crystal  case  method  remark  E(triplet) − E(singlet) [kJ mol⁻¹]
gaseous PtO(CH3)2(CO)  -  r2SCAN-D4//ωB97X-D3(BJ)  -  69.7
gaseous Mo(CH3CH(CH3)O)(N(CH3)2)3  -  r2SCAN-D4//ωB97X-D3(BJ)  -  21.1
gaseous RhH(acac)(SH)  acac: acetylacetonate  PW6B95-D3(BJ)//ωB97X-D3(BJ)  -  41.2
gaseous Ni(NH2NH)(dmap)  dmap: 1-dimethylamino-2-propoxide  r2SCAN-D4//ωB97X-V  -  34.8
gaseous Ni(C2H5)Cl  -  PBE0-D3(BJ)//ωB97X-D3(BJ)  -  -0.2
gaseous CrO(NH2NH)(OH)Cl2  -  r2SCAN-D4//ωB97X-D3(BJ)  spin-contaminated; hybrids probably favor this open-shell state too much  1.5